| Formula | Case | Method | Remark | Breaking Mo-C bond distance at the TS [Å] | Magnitude of the imaginary vibrational wavenumber at the saddle point, slab kept rigid [cm⁻¹] | net Bader charge of the adsorbate at the transition state [e] | ZPE(TS) − ZPE(reactant state) [eV] |
|---|---|---|---|---|---|---|---|
| reaction MoCp(CO)2(NO)* → Mo(CO)2(NO)* + (Cp)* on Mo(110) precovered with 6.8 O per nm² | 1.75 nm² cell | rev-vdW-DF2 | DFT didn't follow the whole path; the saddle is mainly another motion than the bond's breaking | 2.35 | 70 | -2.72 | -0.15 |